[DFT-r2SCAN] D022-TiGa3(100) surface, 3.7 Å film: E_vac − EF = 4.16 eV
[DFT (LDA)] GaAlNP in P3m1, Fe dopant on a Ga site, 1 in 9 (remark: doubtful: it includes the strain energy of another functional's geometry): substitution energy E_sub = 1.69 eV
[DFT-PBEsol] aluminum phosphide (AlP) in Imm2, neutral Al-site vacancy, under -1% of biaxial strain in the (110) plane, 32-atom cell, Al-rich: defect formation energy = 5.12 eV
[DFT-PBEsol] rock salt zirconium carbide: incompressibility = 237 GPa; vs lab value: bulk modulus 209 GPa (ultrasonic)
[DFT-PBEsol] barium monosilicide (BaSi) in Cmcm, (001) surface, 8.2 Å film: E_vac − EF = 2.48 eV
[MACE-MPA-0 (machine-learned potential)] Ti3CN2 in P21/m, neutral C-site vacancy, 24-atom cell, from the pure elements: defect formation energy = 1.35 eV
[DFT-PBEsol] WGeSi in C2/m, Sb dopant on a Ge site, 1 in 12: electronic DOS in a window of about ±0.4 eV centered on the Fermi energy = 0.211 states/eV per atom
[DFT (LDA)] ZrWO5 in Cc: E_form = -2.99 eV per atom